Computed values

compound, theory, remark, result
GaPO4(0001) (P3_121) on top of CaMg2Sb2(0001) (P-3m1), r2SCAN+rVV10, -, work of interfacial separation 2.30 J/m^2; shortest film–substrate distance 1.94 Å; interface dipole potential 1.82 eV
"crystalline IrMo on an a-HfO2 substrate, with 2 O/nm² at the interface", r2SCAN with HSE06 band edges, a learned potential made the glass; doubtful, p-type Schottky barrier 3.331 eV
a-Ga0.6Lu0.4O1.5 on a 4H-SiC substrate, r2SCAN with hybrid band edges, a learned potential made the glass; this method failed a lab check: barrier for electrons, electron tunneling barrier -0.245 eV
Fm-3m Pt(100) on Cmcm SnSe(010), r2SCAN+rVV10, this method failed a lab check: work of separation, work of interfacial separation 2.03 J/m^2
"NiSi2 on Si(111), with segregated Ir", r2SCAN meta-GGA, -, interfacial energy -0.26 J/m^2
"Fm-3m ZrO2(110), distorted by relaxation, on Im-3m Nb(110)", r2SCAN+rVV10, this method missed its lab check, static dielectric constant κ of the film's parent bulk crystal perpendicular to the interface 37.8; bulk ε∞ of the film material along the surface normal 5.33
Na(110) coating on ZrO2-terminated BaZrO3(001) (cubic perovskite structure), r2SCAN+rVV10, this method failed a lab check: a work of adhesion's change between two substrates, work of separation (WoS) 0.54 J/m^2; work of adhesion (capped at twice the metal surface energy) 0.53 J/m^2; contact angle θ 0 deg
ZrSiO4(100) (I4_1/amd)/InAs(110) (F-43m) stack, r2SCAN+rVV10 with HSE06 band edges, -, valence band discontinuity ΔEv (positive if higher in the film) -3.74 eV; conduction band discontinuity ΔEc (positive if higher in the film) 2.46 eV